Calculated properties

Formula, Symmetry, Case, Method, "Phonon-limited resistivity at 77 K by Ziman's formula in r2SCAN, with any correction for spin-orbit coupling [μΩ cm]"
Ag2Au3, P4/m, -, "the Boltzmann equation for a metal (r2SCAN, scaled by Ziman's formula, with PBEsol's spin-orbit correction)", 0.87
Pt5AlTe2, I4/mmm, spin-orbit: if heavy, "the Boltzmann equation for a metal (r2SCAN, scaled by Ziman's formula, with PBEsol's spin-orbit correction)", 15.51
ScHf2ZrN4, P4/mmm, spin-orbit: if heavy, "the Boltzmann equation for a metal (r2SCAN, scaled by Ziman's formula, with PBEsol's spin-orbit correction)", 1.61
Sc2PtZn, Fm-3m, spin-orbit: if heavy, "the Boltzmann equation for a metal (r2SCAN, scaled by Ziman's formula, with PBEsol's spin-orbit correction)", 6.99
Sc3SbTe2, Cmcm, spin-orbit: if heavy, "the Boltzmann equation for a metal (r2SCAN, scaled by Ziman's formula, with PBEsol's spin-orbit correction)", 3.59
Pt2Te3, R-3m, -, "the Boltzmann equation for a metal (r2SCAN, scaled by Ziman's formula, with PBEsol's spin-orbit correction)", 6.43
Y4NiAu3, Pmm2, -, "the Boltzmann equation for a metal (r2SCAN, scaled by Ziman's formula, with PBEsol's spin-orbit correction)", 6.16
La2AsTe, P4/mmm, spin-orbit: if heavy, "the Boltzmann equation for a metal (r2SCAN, scaled by Ziman's formula, with PBEsol's spin-orbit correction)", 4.51
Ni2SbAs, P-6m2, spin-orbit: if heavy, "the Boltzmann equation for a metal (r2SCAN, scaled by Ziman's formula, with PBEsol's spin-orbit correction)", 2.51
CaZnBi2, I4/mmm, -, "the Boltzmann equation for a metal (r2SCAN, scaled by Ziman's formula, with PBEsol's spin-orbit correction)", 30.68
Hf4CN3, Pm-3m, spin-orbit: if heavy, "the Boltzmann equation for a metal (r2SCAN, scaled by Ziman's formula, with PBEsol's spin-orbit correction)", 1.88